Simulation summary

Crystal & Space group & Theory & Volume [Å3/atom] \\
\hline
FeCoN₂ & P4̄m2 & r²SCAN & 9 \\
Ti₅Nb₄ & Fmmm & GGA-PBEsol & 17 \\
Zr3Ti5Cd4Au4 & Pm & GGA-PBEsol & 18 \\
Ca₂NiO₄ & Fd3̄m & r²SCAN & 13 \\